Computed values

[r²SCAN] non-crystalline In–Ga–Zn oxide with [In]:[Ga]:[Zn] = 2:3:1, In atom (bonded to 6 O; 3.63 Å from the defect) at an O vacancy (charge +2; the missing O was bonded to 2 In and 1 Ga; nearest metals In at 2.1 Å, In at 2.4 Å, Ga at 2.8 Å, Ga at 3.1 Å and Zn at 3.3 Å) (remark: such values missed their lab check, which had only other elements; a learned potential made the glass; includes a lasting rearrangement of the glass): quadrupole coupling C_Q of ¹¹⁵In = 316 MHz, field-gradient asymmetry η = 0.70
[HSE06 on r2SCAN geometries] indium gallium oxide (amorphous, 2 In per 1 Ga), In atom (bonded to 6 O; to 7 O without the defect; 2.43 Å from the defect) at an O vacancy holding one H (charge +1; as H on metal; the missing O was bonded to 2 In and 2 Ga; nearest metals Ga at 1.8 Å, In at 2.2 Å, Ga at 2.3 Å, In at 2.4 Å and Ga at 3.4 Å) (remark: such values missed their lab check, which had only other elements; a learned potential made the glass; the structure isn't a minimum in HSE06): quadrupole coupling C_Q of ¹¹⁵In = -286 MHz
[HSE06 on r2SCAN geometries] amorphous In-Ga-Zn oxide (In:Ga:Zn = 5:1:3), In atom (bonded to 6 O; 3.44 Å from the defect) at an O vacancy holding one H (charge -1; as H on metal; the missing O was bonded to 3 In and 1 Zn; nearest metals In at 1.6 Å, In at 2.0 Å, Zn at 2.1 Å, In at 2.7 Å and In at 3.4 Å) (remark: such values missed their lab check, which had only other elements; a learned potential made the glass; it may ionize in a larger cell; metals trap two of the electrons, and in HSE06 such forms are almost never as stable as charge +1): quadrupole coupling C_Q of ¹¹⁵In = -202 MHz
[LAK on r2SCAN geometries] indium gallium oxide (amorphous, 1 In per 2 Ga), In atom (bonded to 5 O; 3.43 Å from the defect) at interstitial H (charge -1; as a hydroxyl; nearest metals Ga at 2.4 Å, Ga at 2.4 Å, Ga at 2.5 Å, In at 2.6 Å and Ga at 3.1 Å) (remark: such values missed their lab check, which had only other elements; a learned potential made the glass; metals trap two of the electrons, and in HSE06 such forms are almost never as stable as charge +1; includes a lasting rearrangement of the glass): quadrupole coupling C_Q of ¹¹⁵In = -214 MHz
[LAK on r2SCAN geometries] non-crystalline In–Ga–Zn oxide with [In]:[Ga]:[Zn] = 1:1:2, In atom (bonded to 4 O and 1 H; to 5 O without the defect; 2.21 Å from the defect) at an O vacancy holding two H (charge +2; as one H on metal and a hydroxyl; the missing O was bonded to 1 In, 1 Ga and 2 Zn; nearest metals Zn at 2.0 Å, Zn at 2.0 Å, In at 2.2 Å, Ga at 2.4 Å and Zn at 3.4 Å) (remark: such values missed their lab check, which had only other elements; a learned potential made the glass): quadrupole coupling C_Q of ¹¹⁵In = 231 MHz
[HSE06 on r2SCAN geometries] non-crystalline In–Ga–Zn oxide with [In]:[Ga]:[Zn] = 3:2:1, In atom (bonded to 6 O; 3.85 Å from the defect) at an O vacancy holding one H (charge -1; as H on metal; the missing O was bonded to 1 In, 1 Ga and 1 Zn; nearest metals In at 1.9 Å, Ga at 2.0 Å, Zn at 2.4 Å, In at 2.5 Å and Ga at 3.0 Å) (remark: such values missed their lab check, which had only other elements; a learned potential made the glass; it may ionize in a larger cell; metals trap two of the electrons, and in HSE06 such forms are almost never as stable as charge +1; includes a lasting rearrangement of the glass): quadrupole coupling C_Q of ¹¹⁵In = -229 MHz
[HSE06 on r2SCAN geometries] non-crystalline In–Ga–Zn oxide with [In]:[Ga]:[Zn] = 4:1:1, In atom (bonded to 6 O; 3.64 Å from the defect) at an O vacancy (charge +2; the missing O was bonded to 4 In; nearest metals In at 2.0 Å, In at 2.6 Å, In at 2.6 Å, In at 2.7 Å and In at 3.6 Å) (remark: such values missed their lab check, which had only other elements; a learned potential made the glass; includes a lasting rearrangement of the glass): quadrupole coupling C_Q of ¹¹⁵In = 121 MHz
[r²SCAN] indium gallium oxide (amorphous, 1 In per 1 Ga), In atom (neighbours O at 2.09, 2.12, 2.19 and 2.21 Å; H at 1.86 Å; nearest metal In at 3.33 Å; 1.86 Å from the defect) at an O vacancy holding one H (charge -1; as H on metal; the missing O was bonded to 4 In; nearest metals In at 2.0 Å, In at 2.1 Å, In at 2.3 Å, In at 2.4 Å and In at 3.8 Å) (remark: such values missed their lab check, which had only other elements; a learned potential made the glass; it may ionize in a larger cell; metals trap two of the electrons, and in HSE06 such forms are almost never as stable as charge +1): quadrupole coupling C_Q of ¹¹⁵In = 183 MHz, field-gradient asymmetry η = 0.38